Computed values

Calculations on BrNiO in Pmmn, No. 59 with r2SCAN+rVV10 yield a volume of 16.0 Å³ per atom. When BiNi (P63/mmc) is measured, the formation enthalpy is -1.85 kcal/mol (298 K). With r2SCAN meta-GGA, we obtain for NiAs-type BiNi an energy of formation of 0.02 eV per atom. Calculations on Ta3B4 in Immm with DFT (PBE) yield a shear modulus of 211 GPa and a Young's modulus of 511 GPa. With r2SCAN+D4, we obtain for HfMoO4(SeO3) in P1 a barrier to sliding of 6.57 meV/Å² and a barrier to sliding, at the harder gap if there are two of 6.57 meV/Å². With r2SCAN meta-GGA, we obtain for anti-Ruddlesden–Popper As2Ca4O a theoretical least direct gap of 1.82 eV. With r2SCAN+U, we obtain for CrMn2O6Os in R3, No. 146 a largest atomic moment of 4.10 μB, a magnetisation of 1.10 T and a lead of parallel spins over the best other order of 7 meV per magnetic atom. Calculations on CsCu3Se2 in C2/m with HSE06 hybrid DFT yield a theoretical least direct gap of 1.18 eV. Calculations on AlNi2 in P-3m1, No. 164 with r2SCAN meta-GGA yield an energy of formation of -0.48 eV per atom.